Calculations on a neutral missing oxygen atom (site 5 of 6) in Al4 Ge1 O10 Si1 [Amm2, no. 38] (48-atom supercell, referenced to the pure elements) with r2SCAN meta-GGA yield a formation enthalpy of 5.16 eV.
With HSE06 hybrid DFT, we obtain for a neutral missing calcium atom in As1 Ca1 F1 Rh1 [P4/nmm, no. 129] (32-atom supercell, referenced to the pure elements) (remark: doubtful: it includes the strain energy of another functional's geometry) a formation enthalpy of 2.57 eV.
Calculations on a neutral O interstitial in Fe7Pt3Ni2 [P2/m] (24-atom cell, from the pure elements) with WC (remark: doubtful: it includes the strain energy of another functional's geometry) yield a formation enthalpy of -1.68 eV.
With r2SCAN meta-GGA, we obtain for a neutral missing cesium atom in Ag1 Br6 Cs2 Lu1 [Fm-3m, no. 225] (30-atom supercell, referenced to the pure elements) a formation enthalpy of 5.28 eV.
Calculations on a neutral missing aluminum atom (site 2 of 2) in Al2 Ga3 In3 P8 [P-4, no. 81] (32-atom supercell, referenced to the pure elements) with r2SCAN+D3(BJ) yield a formation enthalpy of 5.40 eV.
Calculations on a neutral scandium antisite on the indium site (site 1 of 2) in Cl6 In2 Na1 Sc1 [R3, no. 146] (30-atom supercell, referenced to the pure elements) with DFT (PBEsol) yield a formation enthalpy of -0.61 eV.
With PET-OMat-S (machine-learned potential), we obtain for a neutral missing gallium atom (site 1 of 2) in Al1 Ga3 N4 [Pmm2, no. 25] (32-atom supercell, referenced to the pure elements) a formation enthalpy of 7.25 eV.
Calculations on a neutral missing arsenic atom in As1 B4 P2 Sb1 [P-4m2, no. 115] (32-atom supercell, referenced to the pure elements) with r2SCAN+D4 (remark: doubtful: it includes the strain energy of another functional's geometry) yield a formation enthalpy of 5.55 eV.
With MACE-MPA-0 (machine-learned potential), we obtain for a neutral antimony antisite on the palladium site in O8 Pd3 Sb1 [R-3m, no. 166] (24-atom supercell, referenced to the pure elements) a formation enthalpy of -2.59 eV.
With DFT (PBEsol), we obtain for a neutral missing barium atom in Ag2 Al2 Ba1 [I4/mmm, no. 139] (25-atom supercell, referenced to the pure elements) a formation enthalpy of 3.33 eV.
Calculations on a neutral missing niobium atom in Nb1 Rh6 Zr1 [P63/mmc, no. 194] (48-atom supercell, referenced to the pure elements) with DFT (PBEsol) yield a formation enthalpy of 5.42 eV.
Calculations on a neutral missing iron atom (11-fold site) in B1 Fe1 Ni1 [Pmma, no. 51] (36-atom supercell, referenced to the pure elements) with r2SCAN meta-GGA yield a formation enthalpy of 1.56 eV.
With DFT (PBEsol), we obtain for a neutral missing rhodium atom (site 1 of 2) in Pt1 Rh2 [Pnma, no. 62] (rhodium-rich, 24 atoms/cell) a formation enthalpy of 1.56 eV.
With optPBE-vdW, we obtain for a neutral Ge vacancy (site 5 of 8) in Ge4Si [Cm] (50-atom cell, Ge-rich) (remark: doubtful: it includes the strain energy of another functional's geometry) a formation enthalpy of 2.24 eV.
Calculations on a neutral missing titanium atom (site 2 of 2) in C5 Hf1 Ti4 [C2/m, no. 12] (30-atom supercell, referenced to the pure elements) with PET-OMat-S (machine-learned potential) yield a formation enthalpy of 8.54 eV.
Calculations on a neutral magnesium antisite on the platinum site in Ag1 Mg1 Pd1 Pt1 [Pmmm, no. 47] (32-atom supercell, referenced to the pure elements) with DFT (PBEsol) yield a formation enthalpy of -0.37 eV.